Compound & System & Theory & Remark & Vertical transition level for charge -2 to -1 above the VBM of 4H-SiC [eV] & Lattice relaxation energy following the vertical -2 → -1 transition [eV] & Mass-weighted displacement ΔQ between charge states -1 and -2 [amu^½ Å] \\
\hline
C replacing Si near the interface between nitrided SiO$_2$ and the 4H-SiC(11-20) substrate & 0.9 Å into the 4H-SiC from interface 1, at a site bonded to 1 C + 2 N + 1 O & HSE & one site in one model; one charge is only metastable; this method missed its lab check; includes rebonding & 2.14 & 1.70 & 7.3 \\